Computed values

compound, symmetry, case, functional, remark, result
Al-substituted polar orthorhombic ZrO₂ with Al on 6.25% of cation sites and 1.56% of the O sites vacant to compensate it, -, "ε = 0% (biaxial), (001) film, Zr₃₀Al₂O₆₃ SQS supercell, uniform P reversal, oxygen moving across the cation planes via a Pbcm structure", DFT (PBEsol), the same calculation in r2SCAN+rVV10 missed its lab check; real films switch at far lower fields, "intrinsic coercive field from the maximum slope of the switching path, forward 16.4 MV/cm; intrinsic coercive field for backward switching, from the steepest slope of the energy path 13.0 MV/cm"
reaction Ru(PhEt)(chd)(g) + 10 H2(g) → Ru(s) + C6H6(g) + 8 CH4(g), -, "PhEt: ethylbenzene, chd: 1,3-cyclohexadiene", optB88-vdW//rev-vdW-DF2, "this method missed its lab check, putting depositions too far uphill", "ΔE_rxn (electronic) -8.53 eV; ΔrG at 200 °C, pi = 1 bar for every gas -6.66 eV; ΔrG at 300 °C, pi = 1 bar for every gas -6.56 eV; ΔrG at 400 °C, pi = 1 bar for every gas -6.42 eV"
clean (1̄11) facet of m-ZrO₂, -, "etch step *Zr + *OH + HF(g) → *Zr-F + H2O(g) (HF turning OH into H2O; once the site has reacted with 1 HF), in-plane supercell area: 1.33 nm2", HSE06-D3(BJ)//r2SCAN+rVV10, not checked against measurements; other bonds change too, E_ads of the reactant prior to reaction (more negative = stronger binding) -0.63 eV
interstitial H in amorphous InGaZnO₄ (cooling rate of 270 × 10¹² K/s), -, 168-atom model no. 7, r2SCAN + transition-state theory, "a learned potential made the glass; the activation energy is too high, to judge by measurements", "activation energy Ea for diffusion of the defect with charge +1 between 100 and 400 °C 1.19 eV; log10 of the diffusion prefactor in cm²/s (charge +1, 100 to 400 °C) -1.2"
gas-phase abstraction Ru(PhEt)(chd) + CH3 → Ru(cyclo[C(CH2CH2)CHCHCHCHCH])(chd) + CH4, -, "PhEt: ethylbenzene, chd: 1,3-cyclohexadiene", PBE0-D3(BJ)//ωB97X-D3(BJ), the same calculation in ωB97M-V missed its lab check on activation energies, enthalpy barrier at 298 K with respect to the free reactants on the doublet potential energy surface 39.2 kJ/mol
the gas-phase ion-pair formation e⁻ + AsI3 → AsI2⁺ + I⁻ + e⁻, -, -, B2GP-PLYP-D3(BJ)//ωB97X-D3(BJ), not checked against measurements, thermodynamic energy threshold E_thr at 0 K 6.95 eV
monoclinic hafnium dioxide, -, "C_O-Mg_Hf pair, most favourable atomic arrangement for each defect charge", hybrid DFT (HSE06), the supercell may bias an open shell's anisotropy; not checked against measurements, "strain derivative of the formation energy in charge state 0 under tensile biaxial strain in the (001) plane -25 meV/%; formation energy change per unit tensile strain under [100] uniaxial stress, defect charge 0 -65 meV/%"
the reaction CH2NCH* → CH2N* + CH* on Si-terminated tetragonal WSi2(112), -, -, rev-vdW-DF2, "the barrier may be too low, as DFT didn't follow the whole path", "d(C–N) at the transition state for the bond being cleaved 2.29 Å; imaginary frequency of the transition state (magnitude, rigid slab) 163 cm-1; q_Bader(ads) at the TS -2.87 e; zero-point energy contribution to the forward activation barrier -0.08 eV"
gaseous InH(NH2), -, name: amidohydridoindium, ωB97M-V//ωB97X-D3(BJ), a structure keeps a stray imaginary mode, In 5p weight in the excess-electron MO of the relaxed anion 43 %; In 5s weight in the excess-electron MO of the relaxed anion 32 %; H 1s weight in the excess-electron MO of the relaxed anion 18 %; excess-electron orbital RMS radius (optimised anion) 2.1 Å
amorphous InZnO_x (In/Zn = 1/5), -, "Zn atom (bonded to 4 O; 2.43 Å from the defect) at interstitial H (charge -1; as a hydroxyl; nearest metals Zn at 2.4 Å, Zn at 2.4 Å, Zn at 2.6 Å, Zn at 2.8 Å and Zn at 2.9 Å)", DFT (r2SCAN), "not checked against measurements; a learned potential made the glass; it may ionize in a larger cell; metals trap two of the electrons, and in HSE06 such forms are almost never as stable as charge +1; includes a lasting rearrangement of the glass; without the cell's charged background, about 0.2 eV higher per unit of positive charge; with the core hole its sign may differ", Zn 1s XPS binding energy shift (initial-state approximation) referenced to the mean of all Zn sites in the defect-free film -0.25 eV; defect-induced initial-state shift in the Zn 1s binding energy of the same atom -0.39 eV
gas-phase dissociative ionization e⁻ + AsH2(tBu) → AsH2⁺ + tBu + 2 e⁻, -, -, B2GP-PLYP-D3(BJ)//ωB97X-D3(BJ), not checked against measurements, thermodynamic energy threshold E_thr at 0 K 11.73 eV
HfCl₄ adsorbate on Si(111) with a complete Si–CH₃ termination layer, -, "adsorbed without dissociation, 0.87/nm²", CCSD(T)-corrected RPA+rSE//r2SCAN+rVV10, not checked against measurements, "adsorption energy, defined as E(adsorbate/surface) − E(surface) − E(free adsorbate) -0.36 eV"
amorphous GaZnO_x (Ga/Zn = 1/5), -, "Zn atom (bonded to 4 O; 3.97 Å from the defect) at an O vacancy holding two H (charge 0; as two H on metals; the missing O was bonded to 4 Zn; nearest metals Zn at 1.7 Å, Zn at 1.8 Å, Zn at 2.8 Å, Zn at 2.9 Å and Zn at 3.7 Å)", LAK on r2SCAN geometries, such values missed their lab check; a learned potential made the glass, ⁶⁷Zn quadrupole coupling constant (C_Q) 8.5 MHz
Be₂Ta₃, P4/mbm, -, TASK, not checked against measurements, "ρ₀λ product along a (constant mean free path approximation) 12.0 ×10⁻¹⁶ Ω m²; ρλ along the c axis at constant λ 6.75 ×10⁻¹⁶ Ω m²; (ρ₀λ)_avg, average over transport directions, constant mean free path 9.52 ×10⁻¹⁶ Ω m²"
LiAl₃, Pm3̄m, Al-Li divacancy, PBEsol + transition-state theory with r2SCAN vibrations, the same calculation in r2SCAN missed its lab check on diffusion in compounds; its lowest form is 2 × Li vacancy plus Li on Al's site, base-10 logarithm of the defect diffusivity in cm²/s at 300 °C -7.4
reaction Ru(chd)(CO)3* → Ru(CO)3* + chd* on Ru/Si-terminated CsCl-type RuSi(110), -, "chd: 1,3-cyclohexadiene", harmonic transition-state theory on RPBE//rev-vdW-DF2, "the path may rise further; only an estimate, as no saddle converged; the reactant is unbound in this method, so this means little", lg(k_fwd/s⁻¹) at 200 °C 5.3; lg(k_fwd/s⁻¹) at 300 °C 6.5; lg(k_fwd/s⁻¹) at 400 °C 7.3
neutral C atom interacting with a neutral Ga atom in vacuum, -, lowest-energy spin-unrestricted solution found, scalar-relativistic r2SCAN, -, net unpaired electron count at an internuclear distance of 0.9 Å 1; net unpaired electron count at an internuclear distance of 1 Å 1; net unpaired electron count at an internuclear distance of 1.1 Å 1; net unpaired electron count at an internuclear distance of 1.2 Å 1; net unpaired electron count at an internuclear distance of 1.3 Å 1; net unpaired electron count at an internuclear distance of 1.4 Å 1
Nb(110) at a terrace loading of 7.3 F/nm², -, "etch step *NbOF + *F → NbOF2(g) (the Nb is an adatom, and takes F from the terrace), in-plane supercell area: 1.23 nm2", r2SCAN+rVV10, not checked against measurements; the open-shell product is less sure, overall reaction energy to the desorbed products 4.59 eV; ΔE_des of the gaseous product 4.05 eV
rock-salt MgO with 4 Be for Mg in 16 formula units, -, "one quasi-random cell, (111) film at +2% biaxial strain, space group P1, pseudocubic axes a ≤ b ≤ c", DFT-LDA, not checked against measurements; for one orientation of the dopants, "lattice parameter a 4.160 Å; unit-cell dimension b 4.167 Å; c 4.186 Å; V_cell/Z 18.11 Å^3; maximum absolute deviation of the lattice angles α, β, γ from 90° 2.4 degrees"
the gas-phase ion-pair formation e⁻ + Bi(OMe) → Bi⁺ + OCH3⁻ + e⁻, -, -, B2GP-PLYP-D3(BJ)//ωB97X-D3(BJ), not checked against measurements; an atom's spin-orbit lowering may be too small, thermodynamic energy threshold E_thr at 0 K 7.97 eV
otherwise H-passivated Ge(001)-2×1 surface, -, "reaction SiH2Cl* → SiH* + HCl(g) (elimination from an adsorbed fragment; the group's Cl leaves with one of its own H atoms) at the two atoms of one dimer (Ge-SiH2Cl and Ge-H), 2.56 nm² simulation cell", RPBE//r2SCAN+rVV10, not checked against measurements, "reaction energy with products at infinite separation 2.46 eV; ΔEr to the adsorbed product state, prior to desorption 2.58 eV; energy of desorption of the gaseous product -0.13 eV"
gas-phase reaction BF3 + H2O → BF2(OH) + HF, -, -, r2SCAN-D4//PBE0-D3(BJ), -, enthalpy of reaction at 298 K 10.8 kJ/mol
oxygen vacancy (V_O) close to the interface between amorphous Al₂O₃ and amorphous InGaZn₄O₇, -, "0.2 Å deep in the a-Al₂O₃ layer measured from interface 1, bonded to 1 Al, 1 Ga and 2 Zn", TASK, one site in one model; one charge is only metastable; a nearby site is lower; a lower state of another sort isn't counted; not converged with the cell's size; a lower structure may be missing; the same calculation in HSE06 missed its lab check, thermodynamic transition level ε(+2/+1) relative to the valence band maximum of amorphous InGaZn₄O₇ 2.36 eV
aqueous cleavage of the Si-O bond of SiF3-OAs(OH)2 (a cluster model of arsenic-doped oxide) by F⁻, -, "3 additional explicit water molecules, 1 M etchant, associative mechanism", ωB97M-V/SMD//B3LYP-D4, this method missed its lab check, Gibbs energy of the third reaction intermediate (adduct) minus the summed Gibbs energies of the individual reactants at 25 °C -10.7 kJ/mol; TS4 Gibbs energy ΔG referenced to the separate reactants at 25 °C (Si–O bond rupture) -7.5 kJ/mol; ΔG of the product complex vs. separated reactants (25 °C) -27.6 kJ/mol